DFT results

Q: What does hybrid DFT (HSE06) give for B6P in R-3m?
A: The Nv*K* for holes (HSE06) is 1.2, the smallest principal hole effective mass (HSE06) is 0.33 m₀, the largest principal hole effective mass (HSE06) is 0.88 m₀, the minimum vertical separation between the two highest valence bands near the VBM (HSE06) is 0.70 eV, the assured hole Fermi surface complexity factor (HSE06) is 1.2 and the assured DOS mass md* for holes from HSE06 is 0.63 m₀.

Task: estimate the hybrid DFT (HSE06) result for AgTe in Pnma.
Answer: Nv*K* for holes (HSE06) 1.8, smallest principal hole effective mass (HSE06) 0.47 m₀, largest principal hole effective mass (HSE06) 2.94 m₀, minimum vertical separation between the two highest valence bands near the VBM (HSE06) 0.13 eV, assured hole Fermi surface complexity factor (HSE06) 1.8 and assured DOS mass md* for holes from HSE06 0.99 m₀

Q: What does hybrid DFT (HSE06) give for AlAsCdSe in R3m?
A: The Nv*K* for holes (HSE06) is 1.0, the smallest principal hole effective mass (HSE06) is 0.35 m₀, the largest principal hole effective mass (HSE06) is 1.42 m₀, the minimum vertical separation between the two highest valence bands near the VBM (HSE06) is 0.12 eV, the assured hole Fermi surface complexity factor (HSE06) is 1.0 and the assured DOS mass md* for holes from HSE06 is 0.47 m₀.

Task: estimate the hybrid DFT (HSE06) result for IrSbSe4 in C2/m.
Answer: Nv*K* for holes (HSE06) 2.0, smallest principal hole effective mass (HSE06) 0.24 m₀, largest principal hole effective mass (HSE06) 1.47 m₀, minimum vertical separation between the two highest valence bands near the VBM (HSE06) 0.31 eV, assured hole Fermi surface complexity factor (HSE06) 1.9 and assured DOS mass md* for holes from HSE06 0.66 m₀